Simulation summary

Q: What does rVV10 give for Zn2HgS3 [P1]?
A: The VRH shear modulus G is 22.53 GPa, the Hill Young's modulus EH is 58.57 GPa, the max. Γ phonon freq. (computed cell) is 333.7 cm^-1, the νH is 0.300, the aggregate compressional wave velocity VP is 3.701 km/s and the aggregate shear-wave velocity VS is 1.978 km/s.

Task: estimate the PET-OMat-S (machine-learned potential) result for BaSrNiH4 [#63].
Answer: VRH shear modulus G 16.61 GPa, Hill Young's modulus EH 42.34 GPa, max. Γ phonon freq. (computed cell) 1723 cm^-1, mixing energy relative to Sr2NiH4 and Ba2NiH4 in the I4/mmm structure 9.927 meV per atom, νH 0.274 and aggregate compressional wave velocity VP 3.557 km/s

Task: estimate the GFN1-xTB (tight binding) result for Si3Ge2Sn [#119].
Answer: VRH shear modulus G 33.51 GPa, Hill Young's modulus EH 87.89 GPa, C11 131.1 GPa, C12 41.31 GPa, C13 60.34 GPa and C33 112.4 GPa

Q: What does PET-OMat-S (machine-learned potential) give for AgHg2TlS4 [#121]?
A: The VRH shear modulus G is 16.21 GPa, the Hill Young's modulus EH is 43.71 GPa, the C11 is 59.55 GPa, the C12 is 42.38 GPa, the C13 is 41.99 GPa and the C33 is 59.86 GPa.